Relaxed structures from a DFT study of these cases:
- N on O's site with added H near the interface of amorphous Al2O3 on ZnO(11-20)
- N on O's site near the interface of amorphous Al2O3 on ZnO(11-20)

They can include metastable forms and reference structures, such as a clean host or a free molecule. Learned potentials proposed many of the starting structures, and made any amorphous part.

A periodic cell (Al50HNO138Zn64, charge +3, net moment 1 μB), relaxed in r2SCAN:
254
Lattice="11.2082 0 0 0 10.4233 0 0 0 24.4161" pbc="T T T"
Zn 7.53 2.703 0.231
O 3.936 7.16 0.507
O 9.664 1.739 0.589
Zn 3.816 5.162 0.609
O 7.567 10.051 0.608
Zn 9.553 10.207 0.592
O 7.553 4.593 0.721
O 3.77 2.086 0.849
Zn 1.85 2.618 0.787
O 1.859 4.621 0.763
O 9.464 7.28 0.85
Zn 1.989 7.912 0.765
Zn 7.632 7.931 0.822
O 1.999 9.809 0.827
Zn 3.741 0.082 0.899
Zn 9.304 5.249 0.938
O 6.695 2.079 2.215
Zn 10.322 2.527 2.248
Zn 6.62 5.201 2.245
Zn 4.814 7.8 2.224
Zn 6.723 0.131 2.293
O 4.711 4.652 2.292
O 4.876 9.789 2.306
Zn 1.013 10.41 2.338
O 1.016 1.97 2.392
Zn 4.862 2.688 2.386
O 10.395 4.518 2.388
O 1.108 7.177 2.429
O 6.665 7.196 2.357
Zn 10.468 7.814 2.428
O 10.373 9.771 2.363
Zn 1.022 5.226 2.459
Zn 7.594 2.633 3.842
O 9.448 1.964 3.94
O 7.562 4.599 3.935
Zn 3.841 5.248 3.927
O 3.885 7.221 3.895
Zn 7.6 7.803 3.947
O 7.599 9.787 3.913
Zn 3.876 10.408 3.856
Zn 9.457 10.415 3.947
O 3.875 1.966 3.959
Zn 1.996 2.575 3.966
O 2.003 4.552 4.018
Zn 9.435 5.169 3.981
O 9.46 7.149 4.002
Zn 2.024 7.849 3.996
O 2.005 9.819 4.007
O 6.676 1.961 5.528
Zn 10.388 2.574 5.533
Zn 4.841 2.658 5.505
Zn 6.672 5.22 5.534
Zn 4.806 7.789 5.522
O 4.829 9.77 5.495
Zn 6.692 10.413 5.506
O 1.051 1.944 5.606
O 10.397 4.547 5.607
O 4.796 4.612 5.557
Zn 1.041 5.196 5.588
O 1.059 7.175 5.605
O 6.673 7.195 5.604
Zn 10.393 7.785 5.58
O 10.363 9.767 5.622
Zn 1.006 10.396 5.566
Zn 3.762 0.183 6.8
Zn 7.62 2.577 7.112
O 9.475 1.931 7.204
O 3.863 2.05 7.169
Zn 1.957 2.63 7.179
O 7.612 4.54 7.152
O 1.98 4.586 7.234
Zn 3.853 5.163 7.166
Zn 9.48 5.164 7.215
O 3.87 7.149 7.169
O 9.481 7.147 7.227
Zn 1.994 7.749 7.191
Zn 7.621 7.763 7.196
O 2.023 9.759 7.213
O 7.552 9.759 7.218
Zn 9.441 10.388 7.223
H 3.501 9.406 8.424
O 4.42 9.638 8.672
Zn 6.611 10.419 8.733
O 1.087 1.937 8.838
O 6.671 1.914 8.782
Zn 4.822 2.606 8.778
Zn 10.416 2.566 8.782
O 4.805 4.567 8.825
Zn 6.705 5.109 8.763
Zn 4.873 7.58 8.764
Zn 10.419 7.737 8.812
Zn 1.062 10.391 8.792
O 10.411 4.531 8.864
Zn 1.067 5.172 8.858
O 6.738 7.092 8.862
O 1.09 7.161 8.873
O 10.383 9.732 8.883
O 7.643 4.45 10.346
Zn 3.832 0.028 10.447
O 9.514 1.801 10.43
Zn 7.647 2.479 10.39
Zn 2.092 2.597 10.373
O 3.944 7.103 10.432
Zn 2.084 7.744 10.433
N 6.614 9.403 10.403
O 2.031 9.729 10.403
O 3.986 1.949 10.461
O 2.016 4.562 10.476
Zn 3.899 5.104 10.479
Zn 9.5 5.101 10.512
O 9.492 7.129 10.452
Zn 7.631 7.671 10.538
Zn 9.91 10.35 10.626
O 5.495 9.493 11.248
O 1.245 1.799 12.012
Zn 10.569 2.428 11.974
Zn 6.81 5.031 12.044
Zn 4.925 7.564 12.044
O 6.788 1.815 12.121
O 10.549 4.376 12.071
O 4.907 4.526 12.134
Zn 10.493 7.598 12.087
Zn 4.887 2.521 12.162
Zn 1.16 5.165 12.22
O 1.264 7.216 12.23
O 10.598 9.589 12.244
Zn 1.281 10.239 12.179
O 6.76 7.005 12.312
Zn 6.613 10.343 12.676
O 8.08 4.135 13.129
O 8.123 9.254 13.129
O 2.905 9.424 13.12
O 9.283 6.511 13.211
O 2.502 4.21 13.299
O 9.366 1.525 13.418
O 3.639 1.652 13.417
O 3.809 6.793 13.433
Al 2.096 2.504 13.461
Al 7.833 2.472 13.473
Al 2.371 7.793 13.549
Al 7.915 7.545 13.597
Al 9.725 4.833 13.677
Al 4.011 5.036 13.69
Al 9.639 9.95 13.936
Al 3.782 0.098 14.223
O 5.523 10.155 14.339
O 0.649 2.88 14.357
O 0.27 5.542 14.357
O 11.207 0.279 14.602
O 6.843 2.022 14.84
O 9.988 8.354 14.834
Al 10.46 1.964 14.856
O 4.934 4.164 14.887
O 1.431 8.167 15.041
O 9.568 3.68 15.081
Al 0.002 7.081 15.156
O 7.548 7.368 15.331
Al 6.826 0.323 15.443
Al 1.313 4.316 15.387
O 8.58 10.398 15.497
O 2.659 0.266 15.635
O 2.806 5.525 15.654
Al 1.044 9.852 15.737
O 2.489 2.992 15.999
Al 6.208 3.251 15.977
Al 3.811 4.124 16.331
O 6.905 4.893 16.258
O 4.991 7.749 16.315
Al 9.014 7.796 16.29
Al 6.335 6.562 16.435
O 10.181 1.802 16.604
O 10.349 6.673 16.629
Al 9.962 3.556 16.827
O 4.73 2.641 16.939
O 0.341 4.378 16.894
Al 3.217 1.554 16.962
Al 3.476 6.737 16.982
O 6.328 0.1 17.076
Al 9.481 0.183 17.113
O 11.171 9.749 17.203
O 7.343 2.775 17.352
O 4.584 5.376 17.475
O 1.763 6.81 17.704
O 8.765 8.833 17.669
Al 5.041 9.113 17.693
O 3.926 0.047 17.865
Al 7.458 4.623 17.94
Al 0.197 5.912 18.007
O 7.248 6.64 17.987
O 9.222 4.475 18.167
Al 7.044 1.302 18.255
O 3.918 7.86 18.428
O 2.146 1.571 18.454
O 8.688 0.752 18.621
O 2.824 4.134 18.86
Al 7.638 8.135 18.887
Al 11.142 9.033 18.876
Al 1.343 3.054 19.119
Al 4.532 4.531 19.08
O 10.708 7.311 19.121
Al 2.845 0.133 19.247
O 6.29 4.201 19.238
Al 2.387 7.635 19.156
O 6.18 9.135 19.154
O 10.876 2.402 19.345
O 1.667 9.227 19.307
O 0.43 4.756 19.422
Al 9.995 3.966 19.767
O 6.299 1.504 19.925
Al 9.705 1.275 20.1
O 10.409 9.961 20.179
O 8.662 2.795 20.306
Al 6.994 3.16 20.542
O 2.191 6.634 20.495
O 8.186 7.754 20.5
Al 5.76 10.283 20.477
Al 2.331 4.805 20.698
Al 9.821 6.975 20.659
O 3.952 10.306 20.668
O 4.199 4.745 20.809
O 1.787 3.037 20.879
O 9.503 5.247 20.919
O 6.892 4.405 21.819
O 11.055 7.673 21.765
O 6.677 9.665 21.85
O 1.399 0.159 22.012
O 10.154 1.17 21.967
Al 10.894 9.912 21.959
Al 5.299 5.096 22.129
O 5.471 6.856 22.137
Al 7.119 7.794 22.125
Al 1.655 1.964 22.215
Al 1.613 7.1 22.154
Al 3.151 10.112 22.345
O 1.832 5.275 22.38
Al 8.668 4.95 22.516
O 2.941 8.275 22.536
O 3.309 1.573 22.73
O 8.498 6.804 22.785
O 8.789 3.297 23.099
Al 10.12 2.26 23.371
Al 4.586 7.922 23.403
O 0.677 2.758 23.505
O 4.636 4.175 23.516
O 10.175 9.228 23.456
O 6.13 1.574 23.644
O 10.299 5.319 23.607
Al 10.226 7.372 23.567
O 4.529 9.809 23.571
Al 6.374 10.164 23.618
Al 4.559 2.399 23.677
Al 0.84 5.084 23.782
O 6.396 8.248 23.815
O 0.87 6.989 23.919

A periodic cell (Al50HNO138Zn64, charge +3, net moment 1 μB), relaxed in r2SCAN:
254
Lattice="11.2082 0 0 0 10.4233 0 0 0 24.4161" pbc="T T T"
Zn 7.517 2.712 0.227
O 3.89 7.174 0.494
O 9.645 1.789 0.554
Zn 3.786 5.174 0.586
O 7.529 10.075 0.599
Zn 9.517 10.252 0.588
Zn 1.82 2.632 0.748
O 7.523 4.615 0.67
O 3.748 2.117 0.819
O 1.82 4.634 0.759
O 9.419 7.313 0.848
Zn 1.958 7.943 0.787
Zn 7.589 7.965 0.823
O 1.963 9.844 0.784
Zn 3.707 0.111 0.914
Zn 9.259 5.285 0.964
O 6.68 2.099 2.187
Zn 10.303 2.549 2.243
Zn 6.595 5.205 2.217
Zn 4.774 7.813 2.224
Zn 0.987 0.005 2.32
Zn 6.681 0.149 2.298
O 4.686 4.662 2.259
O 6.623 7.201 2.329
O 4.836 9.804 2.308
O 10.338 9.802 2.344
O 0.996 1.991 2.357
Zn 4.84 2.698 2.376
O 10.368 4.542 2.381
O 1.073 7.196 2.426
Zn 10.438 7.846 2.429
Zn 0.999 5.243 2.473
Zn 7.572 2.637 3.835
Zn 9.425 0.006 3.949
O 3.859 1.974 3.933
O 9.433 1.981 3.928
O 7.543 4.606 3.899
Zn 3.832 5.234 3.925
O 3.852 7.21 3.875
Zn 7.572 7.814 3.906
O 7.566 9.799 3.897
Zn 3.849 10.414 3.898
Zn 1.98 2.58 3.951
O 1.986 4.557 4.009
Zn 9.414 5.184 3.991
O 9.434 7.167 3.997
Zn 1.998 7.851 4.006
O 1.972 9.821 3.967
O 6.67 1.965 5.514
Zn 4.801 2.598 5.531
Zn 10.383 2.586 5.528
O 4.776 4.572 5.546
Zn 6.645 5.19 5.514
O 6.637 7.17 5.534
Zn 4.774 7.794 5.501
O 4.794 9.769 5.508
Zn 0.995 10.415 5.542
Zn 6.652 10.415 5.507
O 1.044 1.964 5.592
O 10.383 4.559 5.6
Zn 1.042 5.18 5.604
O 1.038 7.158 5.601
Zn 10.394 7.797 5.572
O 10.344 9.776 5.598
Zn 7.662 7.816 7.021
Zn 3.768 10.419 7.017
Zn 7.633 2.552 7.103
O 7.618 4.529 7.123
O 3.819 7.125 7.122
O 3.86 1.963 7.17
O 9.505 1.951 7.216
Zn 1.982 2.578 7.19
O 1.975 4.547 7.237
Zn 3.845 5.147 7.163
Zn 9.482 5.163 7.223
O 9.479 7.153 7.231
Zn 1.96 7.769 7.197
O 1.928 9.747 7.163
O 7.595 9.772 7.176
Zn 9.468 10.407 7.23
O 6.578 7.06 8.597
O 4.679 9.737 8.609
Zn 6.685 5.025 8.733
Zn 4.681 7.783 8.71
Zn 6.551 10.383 8.689
O 6.718 1.91 8.783
Zn 4.839 2.549 8.751
Zn 10.455 2.581 8.798
O 4.801 4.521 8.808
Zn 10.426 7.753 8.814
Zn 1.101 10.377 8.788
O 1.115 1.93 8.883
O 10.415 4.554 8.877
Zn 1.093 5.147 8.871
O 1.092 7.139 8.893
O 10.4 9.741 8.893
H 7.019 7.435 9.37
Zn 3.876 10.402 10.234
O 7.637 4.483 10.34
O 4.017 1.907 10.447
Zn 2.132 2.545 10.45
Zn 7.698 2.485 10.371
O 4.006 7.107 10.442
Zn 2.131 7.738 10.424
N 6.73 9.361 10.412
O 2.063 9.715 10.402
O 9.583 1.839 10.472
O 2.075 4.527 10.477
Zn 3.95 5.106 10.465
Zn 9.498 5.118 10.526
O 9.518 7.169 10.484
Zn 10 10.396 10.636
Zn 7.989 8.07 11.191
O 5.59 9.441 11.218
Zn 10.683 2.427 12.027
O 1.35 1.803 12.142
O 6.81 1.808 12.087
Zn 4.89 2.49 12.125
O 10.589 4.381 12.057
Zn 6.843 5.081 12.059
Zn 4.978 7.54 12.088
Zn 10.617 7.558 12.095
O 4.927 4.511 12.162
Zn 1.22 5.099 12.186
O 1.324 7.154 12.212
Zn 1.354 10.26 12.177
O 10.644 9.568 12.258
O 6.817 7.02 12.464
Zn 6.589 10.369 12.674
O 8.143 9.217 13.041
O 8.115 4.125 13.104
O 2.919 9.373 13.138
O 9.332 6.488 13.173
O 9.365 1.515 13.408
Al 7.836 2.468 13.437
O 2.488 4.239 13.425
O 3.718 1.637 13.456
O 3.816 6.775 13.469
Al 2.358 7.752 13.568
Al 2.184 2.495 13.736
Al 9.758 4.808 13.665
Al 4.049 5.027 13.708
Al 8.053 7.54 13.789
Al 9.633 9.937 13.941
Al 3.825 0.049 14.192
O 0.566 2.921 14.325
O 5.564 10.119 14.33
O 0.228 5.573 14.392
O 11.182 0.256 14.622
O 6.802 2.042 14.788
Al 10.429 1.95 14.853
O 9.753 8.291 14.852
O 4.922 4.254 14.992
O 1.314 8.151 15.001
O 9.549 3.693 15.109
Al 11.053 7.11 15.159
Al 1.321 4.385 15.314
Al 6.827 0.358 15.437
O 7.458 7.228 15.382
O 8.576 0.044 15.469
O 2.677 0.213 15.596
O 2.516 2.903 15.747
Al 1.052 9.833 15.72
O 2.768 5.52 15.783
Al 6.14 3.239 15.94
O 4.938 7.762 16.333
O 6.95 4.809 16.402
Al 3.704 4.094 16.483
Al 6.23 6.454 16.538
O 10.228 1.807 16.617
Al 8.779 7.55 16.584
O 10.312 6.623 16.68
Al 10.075 3.563 16.8
Al 3.229 1.485 16.894
O 4.707 2.572 16.875
O 0.443 4.365 16.919
Al 3.482 6.764 17.013
O 6.333 0.001 17.05
Al 9.516 0.174 17.084
O 0.018 9.76 17.187
O 7.28 2.575 17.311
O 4.725 5.48 17.471
O 8.914 8.905 17.725
Al 5.054 9.092 17.688
O 1.79 6.871 17.753
O 7.401 6.937 17.844
O 3.927 0.021 17.853
Al 7.527 4.218 17.94
Al 0.257 5.945 18.01
O 9.271 4.389 18.162
Al 7.015 1.152 18.289
O 2.115 1.53 18.357
O 2.981 3.986 18.367
O 3.967 7.858 18.516
O 8.705 0.756 18.617
Al 11.115 9.025 18.843
Al 7.69 8.316 18.924
Al 1.423 3.062 18.996
Al 4.562 4.532 19.007
O 10.713 7.29 19.14
Al 2.827 0.134 19.217
O 6.307 4.141 19.228
Al 2.416 7.687 19.207
O 6.198 9.243 19.178
O 1.646 9.246 19.316
O 10.942 2.43 19.387
O 0.58 4.773 19.435
Al 10.049 3.966 19.785
O 6.301 1.499 19.961
Al 9.723 1.285 20.075
O 10.407 9.963 20.162
O 8.671 2.818 20.261
O 2.139 6.693 20.537
O 8.175 7.795 20.511
Al 5.711 10.314 20.527
Al 7.003 3.133 20.584
O 4.084 4.81 20.675
Al 9.798 6.997 20.668
O 3.911 10.33 20.666
O 1.932 3.077 20.76
Al 2.192 4.892 20.752
O 9.54 5.253 20.918
O 6.828 4.435 21.784
O 11.015 7.707 21.781
O 10.11 1.184 21.935
O 6.651 9.679 21.866
Al 10.867 9.94 21.946
O 1.368 0.216 21.977
Al 5.214 5.125 22.039
Al 1.664 2.023 22.133
O 5.413 6.883 22.103
Al 7.077 7.811 22.128
Al 1.554 7.157 22.195
O 1.753 5.312 22.407
Al 3.107 10.15 22.353
Al 8.646 4.973 22.522
O 2.889 8.317 22.55
O 3.289 1.605 22.7
O 8.467 6.819 22.765
O 8.741 3.298 23.029
Al 10.094 2.288 23.326
O 0.654 2.8 23.412
O 4.551 4.206 23.428
Al 4.544 7.947 23.402
O 10.141 9.27 23.45
O 6.105 1.604 23.611
O 10.243 5.329 23.62
Al 10.178 7.417 23.577
O 4.496 9.837 23.567
Al 6.337 10.187 23.622
Al 4.534 2.431 23.651
Al 0.777 5.119 23.817
O 6.352 8.252 23.809
O 0.813 7.021 23.942

A periodic cell (Al50HNO138Zn64, charge +3, net moment 1 μB), relaxed in r2SCAN:
254
Lattice="11.2082 0 0 0 10.4233 0 0 0 24.4161" pbc="T T T"
Zn 7.533 2.703 0.243
O 3.899 7.172 0.502
O 9.641 1.788 0.555
Zn 3.799 5.17 0.595
O 7.535 10.073 0.611
Zn 9.524 10.249 0.591
Zn 1.828 2.631 0.75
O 7.533 4.61 0.677
O 3.757 2.115 0.823
O 1.83 4.633 0.759
Zn 1.97 7.942 0.793
Zn 7.597 7.968 0.848
O 1.97 9.845 0.776
Zn 3.713 0.109 0.924
O 9.428 7.313 0.852
Zn 9.267 5.286 0.972
O 6.69 2.095 2.195
Zn 10.31 2.547 2.243
Zn 6.61 5.202 2.23
Zn 4.788 7.809 2.236
Zn 0.998 0.003 2.319
Zn 6.69 0.146 2.317
O 4.699 4.661 2.264
O 4.846 9.8 2.311
O 10.349 9.801 2.342
O 1.004 1.989 2.357
Zn 4.849 2.697 2.383
O 10.38 4.54 2.381
O 1.087 7.193 2.428
O 6.639 7.199 2.353
Zn 10.451 7.845 2.433
Zn 1.009 5.24 2.479
Zn 7.578 2.633 3.849
Zn 9.435 0.005 3.948
O 3.868 1.972 3.936
O 9.441 1.979 3.925
O 7.551 4.602 3.913
Zn 3.846 5.23 3.934
O 3.868 7.205 3.885
Zn 7.588 7.81 3.941
O 7.576 9.795 3.913
Zn 3.861 10.413 3.906
Zn 1.989 2.578 3.953
O 1.998 4.554 4.011
Zn 9.424 5.179 3.995
O 9.45 7.16 3.99
Zn 2.013 7.848 4.009
O 1.985 9.818 3.962
O 6.679 1.956 5.524
Zn 4.811 2.592 5.537
Zn 10.391 2.58 5.528
Zn 6.658 5.192 5.534
Zn 4.8 7.791 5.507
O 4.808 9.767 5.509
Zn 1.009 10.409 5.54
Zn 6.669 10.403 5.536
O 1.052 1.958 5.59
O 4.789 4.567 5.552
O 10.395 4.554 5.602
Zn 1.053 5.18 5.608
O 1.058 7.159 5.606
O 6.661 7.171 5.57
Zn 10.404 7.792 5.567
O 10.357 9.772 5.59
Zn 3.793 10.406 7.029
Zn 7.633 2.566 7.113
O 3.873 7.13 7.142
Zn 7.618 7.779 7.134
O 9.499 1.939 7.203
O 3.869 1.954 7.174
Zn 1.994 2.571 7.186
O 1.994 4.54 7.233
O 7.617 4.536 7.151
Zn 3.862 5.155 7.169
Zn 9.483 5.164 7.219
O 9.479 7.149 7.206
Zn 2.02 7.768 7.186
O 1.946 9.746 7.161
O 7.59 9.762 7.214
Zn 9.457 10.394 7.209
O 4.711 9.724 8.617
Zn 4.842 2.571 8.748
Zn 10.491 7.746 8.742
Zn 4.83 7.75 8.713
Zn 6.557 10.418 8.724
O 6.719 1.939 8.792
Zn 10.447 2.564 8.784
O 4.809 4.533 8.817
Zn 6.686 5.117 8.75
O 6.697 7.095 8.783
Zn 1.091 10.378 8.772
O 1.111 1.927 8.875
O 10.417 4.532 8.866
Zn 1.092 5.129 8.859
O 1.124 7.12 8.856
O 10.394 9.733 8.872
Zn 7.791 7.765 10.224
Zn 3.862 10.408 10.199
O 4.001 1.909 10.434
Zn 7.68 2.524 10.38
Zn 2.117 2.551 10.444
O 7.612 4.532 10.392
O 3.967 7.097 10.402
O 9.546 7.126 10.379
Zn 2.097 7.736 10.408
O 2.057 9.713 10.382
O 9.555 1.849 10.461
O 2.05 4.531 10.491
Zn 3.928 5.103 10.459
Zn 9.507 5.095 10.518
N 6.737 9.381 10.457
Zn 9.936 10.393 10.6
O 5.561 9.408 11.231
Zn 10.666 2.414 12.013
Zn 4.829 7.657 12.021
O 1.335 1.805 12.135
O 6.787 1.806 12.079
Zn 4.874 2.48 12.112
O 10.559 4.362 12.065
Zn 6.804 5.051 12.108
Zn 10.488 7.607 12.059
Zn 1.333 10.261 12.141
O 4.889 4.509 12.169
Zn 1.172 5.129 12.182
O 1.252 7.187 12.203
O 10.623 9.608 12.212
Zn 6.616 10.338 12.633
O 6.535 6.971 12.936
O 9.194 6.445 13.036
O 8.066 4.099 13.144
O 8.114 9.284 13.134
O 2.92 9.372 13.111
O 9.359 1.518 13.413
O 3.701 1.646 13.449
Al 7.811 2.434 13.432
O 2.44 4.249 13.436
O 3.773 6.777 13.45
Al 2.316 7.765 13.545
Al 9.705 4.819 13.65
Al 2.159 2.49 13.721
Al 4.002 5.022 13.714
H 6.015 6.823 13.744
Al 8.182 7.641 13.842
Al 9.646 9.975 13.896
Al 3.825 0.054 14.174
O 0.555 2.925 14.33
O 5.553 10.109 14.314
O 0.187 5.598 14.37
O 11.196 0.274 14.609
O 9.843 8.273 14.647
O 6.806 2.006 14.799
Al 10.421 1.958 14.857
O 4.934 4.271 14.982
O 1.348 8.161 15.024
O 9.547 3.708 15.113
Al 11.081 7.135 15.157
Al 1.312 4.394 15.281
Al 6.853 0.304 15.409
O 7.554 7.221 15.442
O 8.614 0.021 15.498
O 2.685 0.216 15.588
O 2.514 2.909 15.745
Al 1.058 9.848 15.712
O 2.779 5.524 15.762
Al 6.145 3.22 15.933
O 4.981 7.737 16.317
O 6.958 4.792 16.426
Al 3.702 4.093 16.478
O 10.237 1.816 16.626
Al 6.25 6.433 16.583
O 10.34 6.66 16.679
Al 8.761 7.451 16.741
Al 10.088 3.574 16.793
Al 3.231 1.488 16.883
O 4.707 2.576 16.865
O 0.446 4.394 16.898
Al 3.496 6.763 16.996
O 6.349 10.39 17.032
Al 9.527 0.172 17.088
O 0.016 9.75 17.176
O 7.275 2.543 17.313
O 4.728 5.476 17.477
Al 5.07 9.101 17.67
O 3.943 0.029 17.846
O 1.812 6.86 17.751
O 8.928 8.879 17.769
O 7.394 6.915 17.92
Al 7.533 4.166 17.955
Al 0.286 5.939 18.011
O 9.277 4.39 18.158
Al 7.013 1.119 18.287
O 2.119 1.523 18.352
O 2.984 3.979 18.368
O 3.98 7.87 18.486
O 8.707 0.74 18.622
Al 11.119 9.016 18.837
Al 1.435 3.05 19.007
Al 4.566 4.518 19.009
Al 7.688 8.335 18.972
O 10.725 7.276 19.141
Al 2.837 0.129 19.209
O 6.306 4.12 19.232
Al 2.437 7.685 19.2
O 6.199 9.26 19.184
O 1.655 9.239 19.3
O 10.95 2.426 19.394
O 0.591 4.764 19.431
Al 10.057 3.964 19.784
O 6.308 1.49 19.966
Al 9.729 1.279 20.076
O 8.673 2.817 20.247
O 10.421 9.958 20.159
O 2.154 6.693 20.532
O 8.19 7.803 20.541
Al 5.709 10.316 20.544
Al 7.007 3.121 20.594
O 4.092 4.809 20.677
Al 9.811 6.992 20.676
O 3.91 10.324 20.666
O 1.944 3.073 20.766
Al 2.204 4.89 20.755
O 9.55 5.25 20.921
O 6.835 4.431 21.785
O 11.027 7.708 21.782
O 10.109 1.175 21.932
O 6.652 9.673 21.877
Al 10.874 9.933 21.946
O 1.375 0.209 21.978
Al 5.223 5.121 22.044
Al 1.675 2.015 22.138
O 5.424 6.88 22.114
Al 1.564 7.158 22.194
Al 7.087 7.806 22.152
O 1.755 5.313 22.404
Al 3.112 10.144 22.36
Al 8.657 4.969 22.529
O 2.901 8.312 22.552
O 3.3 1.598 22.703
O 8.476 6.81 22.777
O 8.75 3.292 23.022
Al 10.101 2.281 23.326
O 0.661 2.782 23.414
O 4.556 4.202 23.43
Al 4.554 7.944 23.413
O 10.143 9.267 23.449
O 6.114 1.601 23.616
O 10.254 5.326 23.626
Al 10.184 7.416 23.585
O 4.505 9.833 23.573
Al 6.343 10.185 23.635
Al 4.543 2.427 23.657
Al 0.788 5.131 23.824
O 6.362 8.248 23.825
O 0.823 7.026 23.943
